First-principles data

Compound & Symmetry & System & Method & Remark & DOS within ~0.4 eV of E$_{F}$ [states/eV per atom] \\
\hline
purple plague (AuAl$_{2}$) & - & - & r²SCAN & - & 0.273 \\
Pt-In compound Pt$_{3}$In$_{7}$ & Im$\bar{3}$m, No. 229 & substitutional bismuth impurity at the indium site (4-fold site), 1/28 substitution & MS-PBEl & - & 0.249 \\
Ga$_{6}$N$_{2}$PAs$_{3}$ & P1, No. 1 & substitutional sulfur impurity at the nitrogen site (site 2 of 2), 1/4 substitution & r²SCAN & - & 0.093 \\
Y$_{6}$Ge$_{2}$BiTe$_{3}$ & C2/m, No. 12 & neutral missing yttrium atom (next to 3 Ge and 3 Te), 36-atom simulation cell & r²SCAN & - & 0.220 \\
Pb$_{3}$Si$_{3}$C$_{4}$Ge$_{2}$ & Cm, No. 8 & - & MS2 & - & 0.241 \\
Cu12As4PS15 & Cm & - & OFR2 & - & 0.278 \\
Mg-Au-Zn-Al compound MgAu$_{2}$ZnAl & P3m1, No. 156 & neutral aluminum on the magnesium site, 30-atom simulation cell & WC & - & 0.249 \\
zirconium vanadium boride ZrV$_{2}$B$_{2}$ & I4/mmm, No. 139 & substitutional niobium impurity at the vanadium site, 1/10 substitution & optB88-vdW & - & 0.522 \\
NbRu2Al & Fm-3m & Pd substituting for Ru, 1 in 16 & r²SCAN & - & 0.267 \\
CoNi3Al4 & Pmmm & - & HSE12s & - & 0.281 \\
CsCl-type RhIn & Pm$\bar{3}$m, No. 221 & substitutional copper impurity at the indium site, 1/16 substitution & PBEsol & - & 0.427 \\
Au-Sn compound Au$_{5}$Sn & R32, No. 155 & substitutional antimony impurity at the gold site (next to 9 Au and 3 Sn), 1/20 substitution & SG4 & doubtful & 0.284 \\